Simulation summary

Pd3 Rh5 W1 (Imm2) was studied in PBEsol, where its density of states within about 0.2 eV of the Fermi level equals 0.994 states/eV per atom.

B2 PdAl (Pm-3m) (under uniaxial strain of +1% in the [111] direction, other dimensions fixed) was studied in rMS-RPBEl, where its density of states within about 0.2 eV of the Fermi level equals 0.314 states/eV per atom, its mean Fermi velocity equals 10.54 10⁵ m/s, its energy relative to the unstrained cell equals 1.200 meV/atom and its uniaxial stress, positive in tension equals 2.763 GPa.

Pd3 S1 (Cmcm) (under uniaxial strain of -3% in the [100] direction) was studied in HSE06, where its density of states within about 0.2 eV of the Fermi level equals 0.188 states/eV per atom, its energy relative to the unstrained cell equals 6.424 meV/atom and its uniaxial stress, positive in tension equals -4.606 GPa.

Within r2SCAN+rVV10, Hf2Co2Ag (P4/mbm) (remark: doubtful: the k-mesh, or the interpolation on it, may be too coarse) is found to have a density of states within about 0.2 eV of the Fermi level of 0.674 states/eV per atom.